DFT results

InTe-II, [001]–[110] shear strain: +1.5%
functional: SevenNet-l3i5 (machine-learned potential)
E_strained − E_unstrained: 0.268 meV atom⁻¹
τ: 0.184 GPa

cubic BaSi₂, +2.4% (001) biaxial strain
functional: PET-OMat-S (machine-learned potential)
E_strained − E_unstrained: 6.599 meV atom⁻¹
avg. in-plane stress (+ = tension): 1.667 GPa

gamma′-GaSe, (0001) plane strained biaxially by -4.5%, remaining dimensions unchanged
functional: r²SCAN+D3(BJ)
E_strained − E_unstrained: 45.35 meV atom⁻¹
avg. in-plane stress (+ = tension): -7.129 GPa

Ba₂Sb [I4/mmm], under uniaxial strain of -1.5% in the [110] direction, other dimensions fixed
functional: PET-OMat-S (machine-learned potential)
E_strained − E_unstrained: 1.287 meV atom⁻¹
axial stress under uniaxial loading (tensile positive): -0.638 GPa